Simulation summary

- orthorhombic Cu<sub>2</sub>CdSiS<sub>2</sub>Te<sub>2</sub> (Fmm2, no. 42), (110) facet, 11.5 Å thick: HSE06 calculated smallest direct gap 2.100 eV
- Cs3RbK2Sb2 (P3m1, trigonal): LDA (remark: doubtful: it includes the strain energy of another functional's geometry) formation energy -0.56 eV/atom